Computed values

According to MACE-MPA-0 (machine-learned potential), Ti2PtLiIn2 [P-6m2] has a C44 of 30.45 GPa, an isotropic Poisson ratio (VRH) of 0.307, a longitudinal wave speed cL in a polycrystal of 4.317 km/s, a polycrystalline transverse sound velocity of 2.277 km/s and a Debye temperature (elastic) of 292.2 K.